DFT results

Task: estimate the PBEsol on HSE06 geometries result for Ga on Al's site next to a vacancy of N in wurtzite AlN [P63mc] (charge 0, spin 1/2, about C1 symmetry, nucleus: N with 4 Al at 1.87 to 1.89 Å, 4.44 Å from the atom with the most spin).
Answer: isotropic ¹⁴N hyperfine coupling a 16.4 MHz, axial ¹⁴N hyperfine coupling b (A∥ = a + 2b) 1.73 MHz, quadrupole coupling eQVzz/h of ¹⁴N 0.18 MHz and net spin on the atom (in its Voronoi cell) 0.040 electrons